Calculated properties

Calculations on B2BaCrO6 (space group No. 148) with r²SCAN yield a maximum site-projected spin moment of 2.350 μB.

Calculations on InLi3Mn2O6 (space group No. 12) with r²SCAN yield a maximum site-projected spin moment of 3.720 μB.

Calculations on Cr3Mn3Na4O12 (space group No. 22) with r²SCAN yield a maximum site-projected spin moment of 3.510 μB.

Calculations on CaFeO6PbTa (space group No. 216) (at 12 gigapascals) with PBE (remark: doubtful) yield a maximum site-projected spin moment of 0.830 μB.

With PBE, we obtain for YMn3CoB (space group P6/mmm) a maximum site-projected spin moment of 1.970 μB.

Calculations on Co2Cr2O7 (space group No. 43) with r²SCAN yield a maximum site-projected spin moment of 2.730 μB.

Calculations on O4PbRu (space group No. 65) (at 12 gigapascals) with TPSS yield a maximum site-projected spin moment of 1.357 μB.

Calculations on Ba2NbO6V (space group No. 123) with MS2 (remark: doubtful) yield a maximum site-projected spin moment of 1.608 μB.

With r²SCAN, we obtain for Na3CrCo2O6 (space group C2/m) a maximum site-projected spin moment of 2.850 μB.

Calculations on CsF7Na2Ni2 (space group No. 139) with PBE+U yield a maximum site-projected spin moment of 1.820 μB.

With PBE+U, we obtain for CrCsFe4O7 (space group No. 36) a maximum site-projected spin moment of 4.160 μB.

With PBEsol, we obtain for CrMoSi2 (space group No. 4) (-1.6% (001) biaxial strain) (remark: doubtful) a maximum site-projected spin moment of 0.001 μB.

Calculations on Ge2O7SrV (space group No. 63) with PBE+U yield a maximum site-projected spin moment of 1.070 μB.

Calculations on MnO3Zr (space group No. 148) (uniaxial [1-100] strain of -1.6%) with PBEsol yield a maximum site-projected spin moment of 4.373 μB, an E_strain of 1.632 meV/atom and a uniaxial stress (tension positive) of -2.619 GPa.

With PBE+U, we obtain for CrNi3O8Zn3 (space group No. 12) a maximum site-projected spin moment of 2.120 μB.

Calculations on AuFeOS (space group R3m) (+1.2% biaxial strain in the (0001) plane) with rev-vdW-DF2 yield a maximum site-projected spin moment of 1.718 μB, an E_strain of 2.752 meV/atom and a mean in-plane stress (negative in compression) of 2.523 GPa.

With PBE+D3(BJ), we obtain for ReS2Se2Ti (space group No. 187) (-2.25% (0001) biaxial strain) (remark: doubtful) a maximum site-projected spin moment of 0.118 μB.

With rev-vdW-DF2, we obtain for sodium chromite (NaCrO2) (space group No. 12) a maximum site-projected spin moment of 2.709 μB.

Calculations on CsLiMn3O6 (space group No. 5) with HSEsol yield a maximum site-projected spin moment of 3.687 μB.

With PBEsol, we obtain for hematite (ferric oxide) (remark: doubtful: the run may have ended in a false, metastable or unconverged electronic or spin state) a maximum site-projected spin moment of 3.474 μB. As measured, it has an ordered moment of 5 μB (α, corundum, for Fe, approximate, neutron diffraction).

Calculations on F6Mn4O (space group No. 68) with PBE+U yield a maximum site-projected spin moment of 4.660 μB.

Calculations on CoCrNaO4 (space group No. 59) with r²SCAN yield a maximum site-projected spin moment of 2.310 μB.

With HSEsol, we obtain for CrMnTe2 (space group No. 51) (orthorhombic Pmma input geometry) a maximum site-projected spin moment of 4.261 μB.

Calculations on As6Ba4Fe2Mg3 (space group No. 63) with PBE yield a maximum site-projected spin moment of 2.730 μB.